Crystal; Space group; Case; Method; Remark; Result
KAg2; P6_3/mmc; La_K, 1 in 12; r2SCAN meta-GGA; -; "a-axis lattice constant 5.827 angstrom; lattice parameter c 9.823 angstrom; mean dopant-site bond length (CN = 16) 3.459 angstrom; change in average atomic volume -0.054 %"
Cu4La3SbO4S2Se2; I4mm; -; SevenNet-l3i5+D3(BJ) (machine-learned potential); -; formation energy per atom -1.77 eV/atom
CsCuF3; I4/mcm; -; PBEsol+DMFT; -; "largest persistent d-electron local moment in the paramagnet 0.950 μB; max. instantaneous d moment 0.980 μB"
Cu6TaNbSe8; F-43m; -; r2SCAN meta-GGA; -; a-axis lattice constant 11.33 angstrom
Ti2WCu; P4/mmm; neutral W vacancy, 32-atom cell, from the pure elements; HSE06 hybrid DFT; doubtful: it includes the strain energy of another functional's geometry; formation energy 2.05 eV
Zr4FeNi; I422; Cu substituting for Ni, 1 in 4; r2SCAN meta-GGA; -; "a-axis lattice constant 6.347 angstrom; lattice parameter c 5.544 angstrom; mean dopant-site bond length (CN = 10) 2.756 angstrom; change in average atomic volume 0.211 %"
MnPd14Cu; P4/mmm; Zn_Pd (site 4 of 5), 1 in 28; N12; doubtful: it includes the strain energy of another functional's geometry; energy of substitution -1.24 eV
η2-AlCu; C2/m; Pd substituting for Cu (site 2 of 3), 1 in 15; DFT-LDA; doubtful: it includes the strain energy of another functional's geometry; energy of substitution -1.30 eV
(10-11)-oriented FeRh4Si2 surface; R-3m; 10.4 Å film; GGA-PBEsol; -; "density of states N(E) averaged over approximately E_F ± 0.2 eV 0.628 states/eV per atom; spin polarisation in the vicinity of the Fermi level -12.75 %; maximum site-projected spin moment 3.072 μB"
TiPtAu; P4/nmm; -; GGA-PBEsol; -; "elastic tensor component C33 327.4 GPa; elastic tensor component C44 81.87 GPa; ν_H 0.381"
TiCuAl4; I4/mmm; -; GGA-PBEsol; -; "density of states N(E) averaged over approximately E_F ± 0.4 eV 0.822 states/eV per atom; polycrystalline shear modulus in the Voigt-Reuss-Hill approximation 43.73 GPa; VRH Young's modulus 111.4 GPa; elastic tensor component C11 99.82 GPa; elastic tensor component C12 73.84 GPa; elastic tensor component C13 54.47 GPa"
(001)-oriented NiPt surface; I4_1/amd; 9.5 Å film; HSE06 hybrid DFT; doubtful: it includes the strain energy of another functional's geometry; surface energy σ 1.79 J/m2